At the DFT (r2SCAN) level, an In atom (bonded to 5 O; 3.60 Å from the defect) at interstitial H (charge -1; as H on metal; nearest metals Ga at 1.7 Å, Zn at 1.7 Å, Zn at 2.8 Å, Ga at 3.1 Å and Zn at 3.2 Å) in amorphous form of InGaZnO4 (remark: not checked against measurements; a learned potential made the glass; usually not the lowest form at this charge; without the cell's charged background, about 0.2 eV higher per unit of positive charge; with the core hole its sign may differ) shows an initial-state contribution to the In 1s binding energy shift from the average over In atoms in the defect-free film of 0.35 eV and an initial-state In 1s core-level binding energy shift relative to the same atom in the defect-free structure of 0.01 eV.